| crystal | symmetry | case | theory | substitution energy E<sub>sub</sub> [eV] |
|---|---|---|---|---|
| Ga<sub>7</sub>AlAs<sub>8</sub> | Cmm2 | C substituting for As (C<sub>As</sub>) (site 1 of 4), sublattice concentration 1/16 | SevenNet-l3i5 (machine-learned potential) | 2.20 |